First-principles data

| Compound | Symmetry | Method | V/N [A^3/atom] |
|---|---|---|---|
| Ta7Cr | Cmmm | DFT-LDA | 16.5 |